ωB97M-V//r2SCAN+rVV10 predicts that (2,4-dimethylpentadienyl)(ethylcyclopentadienyl)ruthenium adsorbed on a full inhibitor layer of acetic acid (bound by AcOH + NH2* → C2H3O2* + NH3; 4.3 per nm²) on amorphous Si3N4 with 4.3 NH2 and 4.3 NH per nm² (1.16 nm² cell) (remark: not checked against measurements; one patch of a glass that a learned potential made; the slab has a lower form) has a ΔE$_{ads}$ for the molecularly adsorbed state (negative = stable) of -1.11 eV. r2SCAN+rVV10 predicts that trimethylaluminium adsorbed on a full inhibitor layer of bis(dimethylamino)dimethylsilane (bound by SiMe2(NMe2)2 → SiC4H12N* + C2H6N*; 1.3 per nm²) on W (110), bare (1.48 nm² cell) (remark: not checked against measurements) has a ΔE$_{ads}$ for the molecularly adsorbed state (negative = stable) of -0.56 eV. HSE06-D3(BJ)//r2SCAN+rVV10 gives tetrakis(dimethylamido)hafnium adsorbed on a full inhibitor layer of 1,2,4-triazole (bound by triazole + OH* → C2H2N3* + H2O; 3.4 per nm²), less one molecule per cell, on amorphous SiO2 with 4.1 OH per nm² (1.45 nm² cell) (remark: not checked against measurements; one patch of a glass that a learned potential made; the slab has a lower form) a ΔE$_{ads}$ for the molecularly adsorbed state (negative = stable) of -1.06 eV. optB88-vdW//r2SCAN+rVV10 predicts that W(CO)6 adsorbed on a full inhibitor layer of aniline (bound by aniline + OH* → C6H6N* + H2O; 4.5 per nm²) on a-Al$_2$O$_3$ (7.2 OH/nm²) (1.11 nm² cell) (remark: not checked against measurements; one patch of a glass that a learned potential made; the slab has a lower form) has a ΔE$_{ads}$ for the molecularly adsorbed state (negative = stable) of -0.48 eV. rev-vdW-DF2//r2SCAN+rVV10 predicts that MoO2Cl2 adsorbed on Mo (110), bare (1.12 nm² cell) (remark: this method missed its lab check on desorption; a structure isn't fully relaxed; the adsorbed molecule has a nearly broken bond) has a ΔE$_{ads}$ for the molecularly adsorbed state (negative = stable) of -4.54 eV. rev-vdW-DF2//r2SCAN+rVV10 predicts that (ethylcyclopentadienyl)(pyrrolyl)ruthenium adsorbed on a full inhibitor layer of (dimethylamino)trimethylsilane (bound by SiMe3(NMe2) → SiC5H14N* + ½ H2; 1.9 per nm²), less one molecule per cell, on Ru (0001), bare (1.57 nm² cell) (remark: not checked against measurements) has a ΔE$_{ads}$ for the molecularly adsorbed state (negative = stable) of -2.00 eV. ωB97M-V//r2SCAN+rVV10 predicts that (cyclopentadienyl)tris(dimethylamido)hafnium adsorbed on m-ZrO$_2$(-111) hydroxylated with 4.5 bridging OH nm⁻² (1.33 nm² cell) (remark: not checked against measurements; a lower, reacted state exists; includes a rearrangement of the surface) has a ΔE$_{ads}$ for the molecularly adsorbed state (negative = stable) of -1.57 eV. r2SCAN+rVV10 gives bis(ethylbenzene)molybdenum adsorbed on a-TiO$_2$ (4.1 OH/nm²) (1.46 nm² cell) (remark: not checked against measurements; an electron probably moves on adsorption; one patch of a glass that a learned potential made; the adsorbed molecule is an ion) a ΔE$_{ads}$ for the molecularly adsorbed state (negative = stable) of -1.72 eV. r2SCAN+rVV10 predicts that H2O adsorbed on a full inhibitor layer of hexafluoroacetylacetone (enol) (bound by Hhfac + OH* → C5HO2F6* + H2O; 2.5 per nm²) on a-HfO$_2$ (6.7 OH/nm²) (1.19 nm² cell) (remark: this method missed its lab check on layers' densities and losses; one patch of a glass that a learned potential made) has a ΔE$_{ads}$ for the molecularly adsorbed state (negative = stable) of -0.91 eV. r2SCAN+rVV10 gives MoO2Cl2 adsorbed on TiN(111) with θ(O) = 1 at the next N sites and θ(H) = 1/3 on top of the O (0.93 nm² cell) (remark: not checked against measurements; crowded by its periodic images; the adsorbed molecule is an ion) a ΔE$_{ads}$ for the molecularly adsorbed state (negative = stable) of -1.23 eV. r2SCAN+rVV10 predicts that benzoic acid adsorbed on bare Cu(111) (0.88 nm² cell) has a ΔE$_{ads}$ for the molecularly adsorbed state (negative = stable) of -1.00 eV. HSE06-D3(BJ)//r2SCAN+rVV10 gives dicarbonyl(cyclopentadienyl)(ethyl)ruthenium adsorbed on a-Ta$_2$O$_5$ (4.7 OH/nm²) (1.27 nm² cell) (remark: not checked against measurements; one patch of a glass that a learned potential made; the slab has a lower form) a ΔE$_{ads}$ for the molecularly adsorbed state (negative = stable) of -1.34 eV.